Computed values

[HSE06 + Boltzmann transport with a constant mean free path] cubic NiZnSb (F4̄3m), at the r2SCAN equilibrium geometry (remark: the same calculation in r2SCAN missed its lab check): effective carrier density derived from the magnitude of the averaged Hall coefficient at 295 K = 3.32 ×10²² cm⁻³, ratio of Hall mobility to mean free path (in nm) at 295 K = 1.90 cm² V⁻¹ s⁻¹
[r2SCAN + Boltzmann transport with a constant mean free path] orthorhombic AuTe₂Cl (Cmcm), r²SCAN geometry, a < c < b setting (remark: this method missed its lab check; without dispersion, so weakly bound layers or chains may lie too far apart; its Fermi surface is small, so slight doping could change this greatly; so anisotropic that a polycrystal's value can lie far from the mean; numerically unsure, as it hardly conducts in one direction): effective carrier density derived from the magnitude of the averaged Hall coefficient at 295 K = 0.0319 ×10²² cm⁻³
[PBEsol + Boltzmann transport with a constant mean free path] CaCu4P2 (P42/mnm), r2SCAN structure (remark: the same calculation in r2SCAN missed its lab check; so anisotropic that a polycrystal's value can lie far from the mean): effective carrier density derived from the magnitude of the averaged Hall coefficient at 295 K = 1.05 ×10²² cm⁻³, ratio of Hall mobility to mean free path (in nm) at 295 K = 2.12 cm² V⁻¹ s⁻¹
[r2SCAN + Boltzmann transport with a constant mean free path] Mo2Ni6P3 (Pmmn), r2SCAN structure, axes a < c < b (remark: this method missed its lab check): effective carrier density derived from the magnitude of the averaged Hall coefficient at 295 K = 1.14 ×10²² cm⁻³, ratio of Hall mobility to mean free path (in nm) at 295 K = 2.50 cm² V⁻¹ s⁻¹
[HSE06 + Boltzmann transport with a constant mean free path] orthorhombic TaRuP (Pnma), relaxed using the r2SCAN functional, b the shortest axis and c the longest (remark: the same calculation in r2SCAN missed its lab check; so anisotropic that a polycrystal's value can lie far from the mean): effective carrier density derived from the magnitude of the averaged Hall coefficient at 295 K = 3.75 ×10²² cm⁻³, ratio of Hall mobility to mean free path (in nm) at 295 K = 0.379 cm² V⁻¹ s⁻¹
[PBEsol + Boltzmann transport with a constant mean free path] orthorhombic LaTe₂ (Pma2), relaxed using the r2SCAN functional, b the shortest axis and c the longest (remark: the same calculation in r2SCAN missed its lab check; without dispersion, so weakly bound layers or chains may lie too far apart; so anisotropic that a polycrystal's value can lie far from the mean): effective carrier density derived from the magnitude of the averaged Hall coefficient at 295 K = 0.0862 ×10²² cm⁻³, ratio of Hall mobility to mean free path (in nm) at 295 K = 5.34 cm² V⁻¹ s⁻¹
[PBEsol + Boltzmann transport with a constant mean free path] NaCl-type SnAs, at the r2SCAN equilibrium geometry (remark: the same calculation in r2SCAN missed its lab check): effective carrier density derived from the magnitude of the averaged Hall coefficient at 295 K = 2.47 ×10²² cm⁻³, ratio of Hall mobility to mean free path (in nm) at 295 K = 2.68 cm² V⁻¹ s⁻¹
[HSE06 + Boltzmann transport with a constant mean free path] Ru5Si3 (Pbam), r2SCAN structure, axes c < a < b (remark: the same calculation in r2SCAN missed its lab check; the mean Hall coefficient's sign depends on the scattering that is assumed; so anisotropic that a polycrystal's value can lie far from the mean): effective carrier density derived from the magnitude of the averaged Hall coefficient at 295 K = 7.78 ×10²² cm⁻³, ratio of Hall mobility to mean free path (in nm) at 295 K = 0.445 cm² V⁻¹ s⁻¹
[r2SCAN + Boltzmann transport with a constant mean free path] half-Heusler MgCuBi (F-43m), r2SCAN structure (remark: this method missed its lab check; the bands' parts of the mean Hall coefficient nearly cancel, so unequal scattering could change even its sign): effective carrier density derived from the magnitude of the averaged Hall coefficient at 295 K = 4.09 ×10²² cm⁻³, ratio of Hall mobility to mean free path (in nm) at 295 K = 0.432 cm² V⁻¹ s⁻¹
[r2SCAN+SOC + Boltzmann transport with a constant mean free path] orthorhombic LaAl (Cmcm), r2SCAN-relaxed structure, c < b < a (remark: the same calculation in r2SCAN missed its lab check; so anisotropic that a polycrystal's value can lie far from the mean): effective carrier density derived from the magnitude of the averaged Hall coefficient at 295 K = 1.39 ×10²² cm⁻³, ratio of Hall mobility to mean free path (in nm) at 295 K = 1.24 cm² V⁻¹ s⁻¹
[r2SCAN+SOC + Boltzmann transport with a constant mean free path] tetragonal RbCu₄Se₃ (P4/mmm), at the r2SCAN equilibrium geometry (remark: the same calculation in r2SCAN missed its lab check; so anisotropic that a polycrystal's value can lie far from the mean): effective carrier density derived from the magnitude of the averaged Hall coefficient at 295 K = 0.514 ×10²² cm⁻³, ratio of Hall mobility to mean free path (in nm) at 295 K = 3.61 cm² V⁻¹ s⁻¹
[r2SCAN+SOC + Boltzmann transport with a constant mean free path] orthorhombic LiCaGe₂ (Pnma), relaxed using the r2SCAN functional, b the shortest axis and c the longest (remark: the same calculation in r2SCAN missed its lab check; so anisotropic that a polycrystal's value can lie far from the mean): effective carrier density derived from the magnitude of the averaged Hall coefficient at 295 K = 0.848 ×10²² cm⁻³, ratio of Hall mobility to mean free path (in nm) at 295 K = 2.50 cm² V⁻¹ s⁻¹
[PBEsol + Boltzmann transport with a constant mean free path] orthorhombic Sc₃RhC₄ (Immm), crystal structure from r²SCAN, cell edges a, b, c in order of increasing length (remark: the same calculation in r2SCAN missed its lab check; the lattice has imaginary phonons at 295 K in one or more functionals; so anisotropic that a polycrystal's value can lie far from the mean): effective carrier density derived from the magnitude of the averaged Hall coefficient at 295 K = 14.5 ×10²² cm⁻³, ratio of Hall mobility to mean free path (in nm) at 295 K = 0.255 cm² V⁻¹ s⁻¹
[r2SCAN + Boltzmann transport with a constant mean free path] SrIn (Fdd2), r2SCAN structure, axes c < a < b (remark: this method missed its lab check; its Fermi surface is small, so slight doping could change this greatly; the bands' parts of the mean Hall coefficient nearly cancel, so unequal scattering could change even its sign; so anisotropic that a polycrystal's value can lie far from the mean): effective carrier density derived from the magnitude of the averaged Hall coefficient at 295 K = 0.371 ×10²² cm⁻³, ratio of Hall mobility to mean free path (in nm) at 295 K = 1.05 cm² V⁻¹ s⁻¹
[HSE06 + Boltzmann transport with a constant mean free path] cubic CuTe₂ (Pa3̄), at the r2SCAN equilibrium geometry (remark: the same calculation in r2SCAN missed its lab check): effective carrier density derived from the magnitude of the averaged Hall coefficient at 295 K = 3.36 ×10²² cm⁻³, ratio of Hall mobility to mean free path (in nm) at 295 K = 0.959 cm² V⁻¹ s⁻¹
[r2SCAN + Boltzmann transport with a constant mean free path] cubic La₃AlC (Pm3̄m), at the r2SCAN equilibrium geometry (remark: this method missed its lab check; the bands' parts of the mean Hall coefficient nearly cancel, so unequal scattering could change even its sign): effective carrier density derived from the magnitude of the averaged Hall coefficient at 295 K = 5.32 ×10²² cm⁻³, ratio of Hall mobility to mean free path (in nm) at 295 K = 0.367 cm² V⁻¹ s⁻¹